Relaxed structures from a DFT study of Ga on Si's site at the Si core of the 90° Shockley partial in SiC (F-43m)

They can include metastable forms and reference structures, such as a clean host or a free molecule. Learned potentials proposed many of the starting structures, and made any amorphous part.

The defect in the dipole's cell (C288GaSi287, charge -1), relaxed in r2SCAN:
576
Lattice="15.0888 -15.1411 0.0158 16.9147 15.1411 -0.0209 0 0 12.3218" pbc="T T T"
Si 17.459 -12.286 0.012
C 12.054 -10.415 0.01
Si 13.837 -9.779 0.01
C 8.443 -7.88 0.017
C 13.824 -7.885 0.007
Si 15.608 -7.254 0.006
C 15.645 -5.364 0.005
C 20.927 -5.38 0.005
Si 22.7 -4.786 0.022
Si 6.603 -4.689 0.012
Si 17.431 -4.733 0.003
C 22.753 -2.899 0.023
C 27.845 -2.916 0.007
C 6.527 -2.801 0.007
C 17.539 -2.845 0
Si 2.875 -2.194 0.012
Si 14.029 -2.193 0.002
C 2.613 -0.308 0.033
C 14.294 -0.315 0.002
Si 0.81 0.321 0.005
Si 6.049 0.36 0.018
C 16.277 2.211 -0.003
C 27.267 2.159 0.005
Si 18.074 2.842 -0.006
Si 29.043 2.83 -0.006
Si 12.807 2.898 -0.003
C 18.153 4.734 0
C 23.548 4.684 0.029
C 12.875 4.775 0.003
Si 25.351 5.335 0.005
Si 14.628 5.38 0.001
Si 19.947 5.355 0.004
C 9.338 7.246 -0.004
C 14.639 7.26 0.005
C 19.966 7.254 0.002
Si 11.103 7.851 0.018
Si 16.4 7.889 -0.001
Si 21.755 7.89 0.007
C 11.081 9.717 0.047
C 16.364 9.777 -0.004
C 21.731 9.791 -0.003
Si 12.827 10.355 0.005
Si 18.127 10.41 -0.007
C 18.03 12.299 -0.015
Si 14.47 12.908 -0.018
Ga 10.886 0.469 0.112
Si 23.542 2.758 0.065
Si 24.523 -2.323 0.17
C 25.057 -0.499 0.606
Si 8.802 0.512 1.196
C 26.59 -0.493 1.316
C 13.051 -12.935 1.547
C 14.738 -10.408 1.549
C 20.03 -10.367 1.531
Si 16.507 -9.772 1.548
C 11.13 -7.887 1.547
C 16.492 -7.886 1.545
C 21.775 -7.881 1.538
Si 12.931 -7.253 1.548
Si 18.262 -7.251 1.544
Si 23.546 -7.293 1.549
C 12.968 -5.357 1.548
C 18.293 -5.369 1.543
C 7.55 -5.297 1.549
Si 20.067 -4.753 1.545
Si 9.369 -4.654 1.511
Si 14.771 -4.727 1.546
C 20.15 -2.868 1.539
C 14.879 -2.837 1.547
C 9.412 -2.734 1.456
Si 11.356 -2.151 1.539
Si 16.693 -2.203 1.539
C 22.173 -0.38 1.489
C 16.939 -0.317 1.525
Si 18.759 0.311 1.497
Si 30.173 0.312 1.512
C 3.259 2.228 1.534
C 13.643 2.217 1.538
C 18.96 2.2 1.527
C 8.435 2.332 1.476
Si 15.415 2.846 1.538
Si 20.792 2.805 1.533
Si 4.984 2.902 1.517
Si 10.199 2.946 1.509
C 15.495 4.737 1.541
C 20.846 4.711 1.542
C 26.243 4.668 1.539
C 10.213 4.806 1.544
Si 6.698 5.401 1.508
Si 11.985 5.379 1.54
Si 17.271 5.367 1.54
C 17.29 7.26 1.54
C 22.667 7.254 1.55
Si 13.746 7.872 1.546
Si 19.07 7.891 1.54
C 13.713 9.751 1.548
C 19.04 9.788 1.536
Si 15.462 10.395 1.536
Si 20.821 10.432 1.536
C 15.37 12.281 1.524
Si 17.109 12.93 1.524
C 16.885 14.821 1.519
Si 14.814 -12.296 1.551
Si 11.131 -9.802 1.552
Si 7.545 -7.227 1.56
C 23.542 -5.443 1.558
Si 25.291 -4.838 1.625
C 3.823 -2.813 1.556
Si 21.924 -2.271 1.553
Si 26.965 -2.329 1.554
Si 5.612 -2.143 1.569
C 5.331 -0.257 1.616
Si 3.482 0.343 1.565
Si 13.481 0.317 1.56
Si 26.268 2.729 1.552
Si 22.653 5.331 1.567
C 11.988 7.246 1.556
C 25.263 -2.994 1.714
C 11.795 -0.361 1.667
C 24.383 2.109 1.656
Si 23.92 0.233 1.869
C 9.081 -0.28 2.916
Si 8.604 -2.1 3.026
C 29.277 -0.336 3.011
Si 21.34 0.269 3.018
Si 27.401 0.265 2.963
Si 7.576 2.952 3.016
C 7.576 4.808 3.047
C 15.714 -12.927 3.089
Si 17.465 -12.287 3.093
C 12.05 -10.423 3.089
C 17.395 -10.403 3.087
Si 13.835 -9.783 3.087
Si 19.151 -9.761 3.081
C 8.441 -7.884 3.097
C 13.825 -7.89 3.086
C 19.132 -7.888 3.082
Si 15.608 -7.256 3.085
Si 20.896 -7.274 3.08
Si 10.237 -7.229 3.085
C 15.647 -5.368 3.083
C 20.904 -5.416 3.084
C 10.257 -5.307 3.073
Si 22.669 -4.845 3.091
Si 12.085 -4.712 3.093
Si 17.431 -4.735 3.082
Si 6.652 -4.634 3.094
C 22.676 -3.018 3.089
C 27.848 -2.902 3.102
C 12.171 -2.832 3.108
C 17.537 -2.848 3.079
C 6.642 -2.671 3.094
Si 2.867 -2.198 3.089
Si 14.021 -2.188 3.09
Si 19.325 -2.223 3.076
C 2.621 -0.307 3.089
C 14.312 -0.305 3.114
C 19.549 -0.334 3.055
Si 0.822 0.322 3.071
Si 10.87 0.33 3.085
Si 16.106 0.323 3.087
C 11.01 2.231 3.052
C 16.286 2.212 3.076
C 21.658 2.158 3.096
C 27.242 2.164 3.065
C 5.818 2.352 3.071
Si 12.782 2.847 3.068
Si 18.083 2.84 3.072
Si 29.032 2.82 3.061
C 12.844 4.734 3.081
C 18.159 4.736 3.078
C 23.545 4.683 3.129
Si 25.351 5.33 3.087
Si 9.341 5.402 3.073
Si 14.614 5.359 3.079
Si 19.954 5.359 3.082
C 14.627 7.244 3.084
C 9.335 7.258 3.084
C 19.976 7.265 3.08
Si 11.106 7.846 3.101
Si 16.394 7.881 3.08
Si 21.77 7.907 3.085
C 11.09 9.701 3.129
C 16.359 9.77 3.076
C 21.761 9.829 3.076
Si 12.826 10.358 3.094
Si 18.123 10.406 3.074
C 18.024 12.296 3.065
Si 14.464 12.917 3.056
Si 6.016 0.502 3.218
Si 23.531 2.759 3.185
Si 24.357 -2.347 3.267
C 23.845 -0.513 3.731
Si 8.103 0.509 4.262
C 22.306 -0.5 4.403
C 26.733 -0.38 4.548
C 13.037 -12.939 4.623
Si 14.808 -12.302 4.628
C 14.734 -10.412 4.629
C 20.027 -10.363 4.632
Si 11.15 -9.78 4.63
Si 16.504 -9.776 4.627
C 11.141 -7.875 4.624
C 16.489 -7.889 4.625
C 21.776 -7.877 4.622
Si 12.938 -7.253 4.627
Si 18.259 -7.255 4.622
Si 23.545 -7.282 4.637
Si 7.544 -7.229 4.637
C 12.977 -5.364 4.625
C 18.288 -5.376 4.623
C 23.543 -5.426 4.645
C 7.549 -5.301 4.634
Si 20.06 -4.766 4.622
Si 9.367 -4.661 4.625
Si 14.777 -4.731 4.623
C 20.137 -2.892 4.619
C 3.805 -2.832 4.625
C 14.89 -2.844 4.622
C 9.403 -2.738 4.624
Si 21.906 -2.327 4.61
Si 26.959 -2.272 4.632
Si 16.699 -2.204 4.62
Si 5.575 -2.144 4.63
C 16.948 -0.319 4.621
Si 3.419 0.334 4.648
Si 13.436 0.336 4.643
Si 18.744 0.314 4.602
Si 30.152 0.309 4.571
C 3.251 2.228 4.624
C 13.634 2.221 4.618
C 18.949 2.205 4.616
C 8.433 2.322 4.552
Si 15.418 2.844 4.614
Si 20.773 2.82 4.62
Si 26.338 2.808 4.637
Si 4.978 2.908 4.622
Si 10.193 2.895 4.589
C 15.491 4.734 4.62
C 20.839 4.721 4.627
C 26.279 4.712 4.622
C 10.213 4.766 4.607
Si 22.646 5.342 4.649
Si 6.698 5.402 4.595
Si 11.981 5.366 4.623
Si 17.271 5.364 4.618
C 11.985 7.235 4.637
C 17.288 7.255 4.619
C 22.664 7.26 4.631
Si 13.745 7.865 4.626
Si 19.068 7.886 4.62
C 13.715 9.741 4.627
C 19.035 9.78 4.614
Si 15.461 10.395 4.615
Si 20.814 10.422 4.614
C 15.368 12.286 4.602
Si 17.109 12.931 4.602
C 16.887 14.824 4.585
Si 25.3 -4.826 4.683
C 25.277 -2.973 4.74
Si 11.301 -2.157 4.65
C 5.16 -0.283 4.686
C 11.573 -0.272 4.7
C 24.557 2.143 4.741
Si 24.988 0.26 4.954
C 7.821 -0.283 5.974
Si 21.514 0.26 6.048
Si 8.322 -2.135 6.097
C 19.64 -0.337 6.101
C 29.359 -0.339 6.126
Si 16.095 0.321 6.149
Si 27.566 0.264 6.081
C 21.69 2.159 6.137
C 5.872 2.257 6.147
C 11.068 2.346 6.15
Si 7.588 2.934 6.104
C 7.576 4.792 6.129
Si 9.344 5.385 6.146
C 18.029 12.298 6.146
Si 14.47 12.907 6.143
C 15.707 -12.928 6.171
Si 17.458 -12.286 6.173
C 12.054 -10.416 6.171
C 17.393 -10.398 6.169
Si 13.838 -9.781 6.171
Si 19.147 -9.743 6.163
C 8.443 -7.88 6.178
C 13.826 -7.89 6.168
C 19.136 -7.869 6.164
Si 15.609 -7.256 6.166
Si 20.905 -7.253 6.162
Si 10.242 -7.239 6.165
C 15.648 -5.367 6.165
C 20.927 -5.379 6.166
C 10.274 -5.33 6.152
Si 22.699 -4.784 6.182
Si 6.601 -4.692 6.173
Si 12.095 -4.718 6.162
Si 17.433 -4.734 6.163
C 22.753 -2.898 6.184
C 27.844 -2.917 6.168
C 6.523 -2.803 6.169
C 12.201 -2.83 6.16
C 17.543 -2.846 6.16
Si 2.874 -2.195 6.173
Si 14.037 -2.199 6.161
Si 19.338 -2.22 6.152
C 2.612 -0.308 6.195
C 14.3 -0.316 6.16
Si 0.81 0.321 6.166
Si 6.05 0.36 6.182
C 16.278 2.211 6.157
C 27.267 2.158 6.166
Si 18.077 2.842 6.154
Si 23.543 2.758 6.226
Si 29.043 2.83 6.155
Si 12.821 2.894 6.158
C 18.152 4.734 6.161
C 23.549 4.684 6.19
C 12.865 4.764 6.165
Si 25.351 5.334 6.166
Si 14.626 5.375 6.162
Si 19.948 5.355 6.165
C 9.338 7.243 6.156
C 14.635 7.255 6.166
C 19.966 7.254 6.163
Si 11.103 7.85 6.179
Si 16.398 7.886 6.16
Si 21.755 7.889 6.168
C 11.08 9.715 6.207
C 16.362 9.775 6.157
C 21.73 9.79 6.158
Si 12.826 10.354 6.166
Si 18.126 10.409 6.154
Si 24.522 -2.323 6.331
Si 10.915 0.497 6.293
C 25.056 -0.498 6.767
Si 8.816 0.507 7.335
C 26.59 -0.493 7.477
C 9.412 -2.733 7.611
C 8.447 2.322 7.628
C 13.051 -12.936 7.708
Si 14.814 -12.297 7.712
C 14.738 -10.409 7.71
C 20.029 -10.367 7.692
Si 11.132 -9.803 7.713
Si 16.506 -9.772 7.709
C 11.131 -7.888 7.708
C 16.492 -7.886 7.707
C 21.774 -7.88 7.698
Si 12.933 -7.258 7.707
Si 18.262 -7.251 7.705
Si 23.545 -7.291 7.708
Si 7.545 -7.227 7.72
C 12.972 -5.363 7.705
C 18.293 -5.369 7.704
C 23.541 -5.442 7.718
C 7.55 -5.296 7.709
Si 20.067 -4.753 7.706
Si 9.37 -4.658 7.67
Si 14.774 -4.731 7.705
C 20.151 -2.868 7.7
C 3.823 -2.813 7.717
C 14.885 -2.841 7.705
Si 21.924 -2.271 7.714
Si 26.965 -2.329 7.715
Si 11.348 -2.154 7.685
Si 16.699 -2.204 7.698
Si 5.611 -2.142 7.732
C 22.173 -0.38 7.65
C 11.76 -0.303 7.73
C 16.945 -0.318 7.683
Si 3.481 0.343 7.727
Si 13.504 0.324 7.716
Si 18.763 0.311 7.657
Si 30.172 0.312 7.672
C 3.259 2.228 7.695
C 13.647 2.219 7.699
C 18.961 2.2 7.688
Si 26.268 2.729 7.713
Si 15.422 2.847 7.7
Si 20.793 2.806 7.694
Si 4.983 2.903 7.679
Si 10.201 2.944 7.686
C 15.494 4.737 7.702
C 20.846 4.711 7.703
C 26.243 4.667 7.7
C 10.217 4.797 7.697
Si 22.653 5.331 7.728
Si 6.696 5.402 7.669
Si 11.987 5.378 7.705
Si 17.272 5.367 7.701
C 11.987 7.244 7.716
C 17.289 7.259 7.701
C 22.667 7.254 7.71
Si 13.746 7.871 7.708
Si 19.069 7.891 7.701
C 13.713 9.75 7.709
C 19.04 9.787 7.697
Si 15.461 10.394 7.697
Si 20.821 10.432 7.697
C 15.369 12.28 7.685
Si 17.108 12.93 7.685
C 16.884 14.821 7.68
Si 25.29 -4.838 7.785
C 5.332 -0.256 7.778
C 24.383 2.109 7.817
C 25.263 -2.994 7.875
Si 23.92 0.234 8.03
C 9.096 -0.273 9.058
Si 27.401 0.265 9.124
C 17.395 -10.403 9.248
Si 13.835 -9.783 9.249
Si 19.15 -9.761 9.243
C 13.825 -7.89 9.247
C 19.132 -7.888 9.244
Si 15.609 -7.256 9.246
Si 20.895 -7.274 9.241
Si 10.237 -7.228 9.245
C 15.647 -5.368 9.245
C 20.903 -5.415 9.245
C 10.259 -5.304 9.232
Si 12.087 -4.71 9.242
Si 17.431 -4.734 9.244
C 22.676 -3.018 9.25
C 12.175 -2.828 9.243
C 17.537 -2.848 9.241
Si 14.027 -2.191 9.246
Si 19.325 -2.223 9.238
Si 8.61 -2.098 9.186
C 2.619 -0.307 9.249
C 19.548 -0.334 9.217
C 29.277 -0.336 9.172
Si 0.821 0.322 9.232
Si 10.883 0.336 9.24
Si 16.107 0.321 9.241
Si 21.34 0.27 9.18
C 11.013 2.236 9.217
C 16.286 2.212 9.237
C 27.242 2.164 9.226
C 5.821 2.353 9.23
Si 12.786 2.849 9.239
Si 18.083 2.84 9.233
Si 29.032 2.82 9.222
Si 7.58 2.948 9.179
C 12.845 4.735 9.243
C 18.159 4.736 9.238
C 7.577 4.805 9.202
Si 25.352 5.331 9.248
Si 9.34 5.406 9.23
Si 14.615 5.36 9.243
Si 19.955 5.359 9.243
C 14.628 7.245 9.245
C 9.335 7.26 9.238
C 19.976 7.265 9.241
Si 16.394 7.881 9.242
Si 21.771 7.908 9.246
C 16.359 9.77 9.237
C 21.762 9.83 9.237
Si 18.123 10.407 9.235
C 18.024 12.296 9.226
Si 14.464 12.917 9.217
C 15.714 -12.927 9.25
Si 17.465 -12.287 9.254
C 12.05 -10.423 9.25
C 8.442 -7.883 9.258
Si 22.669 -4.845 9.252
Si 6.654 -4.632 9.256
C 27.847 -2.902 9.263
C 6.645 -2.668 9.254
Si 2.867 -2.197 9.251
C 14.314 -0.31 9.261
C 21.658 2.158 9.257
Si 23.531 2.759 9.346
C 23.545 4.683 9.29
Si 11.106 7.847 9.262
C 11.09 9.701 9.289
Si 12.826 10.358 9.255
Si 24.357 -2.347 9.428
Si 6.02 0.501 9.381
C 23.845 -0.513 9.893
Si 8.116 0.514 10.422
C 22.305 -0.501 10.565
C 26.733 -0.379 10.709
Si 30.152 0.309 10.732
C 8.437 2.327 10.712
C 16.887 14.824 10.746
C 13.037 -12.939 10.784
Si 14.808 -12.301 10.789
C 14.734 -10.411 10.79
C 20.029 -10.363 10.792
Si 11.149 -9.779 10.791
Si 16.504 -9.775 10.789
C 11.14 -7.873 10.785
C 16.489 -7.888 10.787
C 21.777 -7.879 10.781
Si 18.259 -7.255 10.784
Si 23.547 -7.283 10.797
Si 7.544 -7.227 10.798
Si 12.937 -7.248 10.786
C 12.974 -5.357 10.782
C 18.288 -5.376 10.785
C 23.543 -5.426 10.805
C 7.551 -5.299 10.794
Si 20.06 -4.766 10.784
Si 25.3 -4.826 10.844
Si 9.369 -4.655 10.785
Si 14.775 -4.728 10.784
C 20.136 -2.892 10.781
C 3.806 -2.831 10.785
C 14.886 -2.842 10.784
C 9.41 -2.731 10.78
Si 21.906 -2.328 10.772
Si 26.959 -2.272 10.793
Si 16.696 -2.203 10.781
Si 5.578 -2.142 10.792
Si 11.318 -2.15 10.796
C 5.157 -0.282 10.843
C 11.639 -0.316 10.764
C 16.941 -0.318 10.781
Si 3.417 0.335 10.807
Si 13.429 0.325 10.797
Si 18.74 0.315 10.764
C 3.252 2.229 10.783
C 13.634 2.217 10.78
C 18.948 2.206 10.777
Si 15.414 2.842 10.778
Si 20.773 2.82 10.782
Si 26.338 2.809 10.799
Si 4.979 2.908 10.782
Si 10.198 2.913 10.763
C 15.493 4.734 10.781
C 20.839 4.721 10.788
C 26.279 4.713 10.783
C 10.208 4.785 10.757
Si 22.646 5.343 10.81
Si 6.7 5.4 10.755
Si 11.981 5.37 10.788
Si 17.271 5.364 10.779
C 11.986 7.24 10.797
C 17.289 7.256 10.78
C 22.664 7.261 10.791
Si 13.746 7.867 10.788
Si 19.068 7.887 10.781
C 13.716 9.743 10.788
C 19.036 9.781 10.775
Si 15.461 10.396 10.776
Si 20.815 10.424 10.775
C 15.369 12.287 10.763
Si 17.109 12.932 10.763
C 25.278 -2.973 10.9
C 24.557 2.143 10.902
Si 24.988 0.26 11.115
C 7.813 -0.28 12.13
Si 21.512 0.26 12.209
Si 27.567 0.264 12.242
C 15.708 -12.927 12.332
C 17.394 -10.398 12.33
Si 19.149 -9.744 12.324
C 19.137 -7.87 12.324
Si 20.907 -7.255 12.322
Si 10.242 -7.236 12.326
C 10.272 -5.327 12.313
Si 12.092 -4.712 12.323
C 12.198 -2.828 12.32
Si 19.335 -2.22 12.313
Si 8.331 -2.127 12.26
C 19.635 -0.337 12.263
C 29.36 -0.339 12.287
Si 16.084 0.321 12.313
C 21.69 2.159 12.298
C 5.87 2.256 12.306
C 11.062 2.433 12.302
Si 7.589 2.933 12.268
C 7.577 4.793 12.289
Si 9.346 5.387 12.307
